Computed values

| Compound | Symmetry | Case | Theory | Remark | Near-E_F spin polarization [%] |
|---|---|---|---|---|---|
| CrAl4 | - | (101) film, about 12 Å thick ({215} on the underlying tetragonal axes), with Ga for the outermost Al | PBEsol | doubtful | -9.06 |
| Ta₅Mn₄Fe | No. 123 | (110) surface, 4.3 Å thick layer | r2SCAN | doubtful | -36.91 |